Simulation summary

## Y2SnS4 (space group C2/m)
MACE-MPA-0 (machine-learned potential) results
bulk modulus: 50 GPa

## SrPdZn (space group P-6m2)
DFT (PBEsol) results
bulk modulus: 55 GPa

## Li2InAlSe3S (space group P1)
DFT (PBEsol) results
bulk modulus: 38 GPa

## B4N2AsP (space group Pm)
GFN1-xTB (tight binding) results
bulk modulus: 217 GPa